First-principles data

- C adatom dangling bond above a second-layer C, backed by three Si, near the nitrided SiO2/4H-SiC interface on the polar faces, 0.5 Å into the amorphous SiO2 from interface 1, the Si face, (0001), of 4H-SiC against nitrided SiO2, total charge -1, reaction: C-H + H in a bond of the channel → bare C + H2: r²SCAN + transition-state theory with a kT/h prefactor (remark: one path at one site in one model; the bonds that change differ from those named; a lower spin state wasn't relaxed; the same calculation in HSE06 missed its lab check) log10 of the zero-point-corrected forward rate per second (at 125 °C) -39.4, log10 of the zero-point-corrected forward rate per second (at 400 °C) -17.8, log10 of the zero-point-corrected reverse rate per second (at 125 °C) 1.8, log10 of the zero-point-corrected reverse rate per second (at 400 °C) 6.6
- an N dangling bond (backed by three Ga) near the interface of Al2SiO5 on GaN(0001), 1.0 Å into the GaN from interface 2, the N face, (000-1), of GaN against Al2SiO5, total charge 0, reaction: N-H → bare N + H on a nearby anion: HSE06 + transition-state theory with a kT/h prefactor (remark: one path at one site in one model; not checked against measurements) log10 of the zero-point-corrected forward rate per second (at 125 °C) -10.1, log10 of the zero-point-corrected forward rate per second (at 400 °C) -0.4